DFT results

- Sr6Ni4Ga2O17 [P-6m2], no spin: r2SCAN+U calculated band gap 1.8 eV
- CsKSi₂H₆ [R3̄m, No. 166]: HSE06 calculated band gap 3.2 eV
- CsCaHfF₇ [Cmcm, No. 63]: HSE06 calculated band gap 8.9 eV
- Ra2Pt2H [P-6m2]: r2SCAN calculated band gap 0.0 eV
- K₂SiTe₃ [C2/m, No. 12]: HSE06 calculated band gap 1.5 eV
- K₆CuAsO₂ [C2/m, No. 12]: DD-r2SCANH with spin-orbit coupling calculated band gap 2.2 eV
- K(PF6)Kr [F-43m]: HSE06 calculated band gap 8.7 eV
- vacancy-ordered double perovskite Cs₂SnBr₆: HSE06 calculated band gap 2.2 eV
- jadeite-type NaAlGe2O6 [C2/c]: r2SCAN calculated band gap 4.2 eV
- rhombohedral BiAlO3 [R3c], start: r²SCAN: GW (G₀W₀@r2SCAN) calculated band gap 4.3 eV
- Ni2PdSb3Te [P3m1]: r2SCAN calculated band gap 0.0 eV
- Na₃BS₃ [C2/c, No. 15]: HSE06 calculated band gap 3.6 eV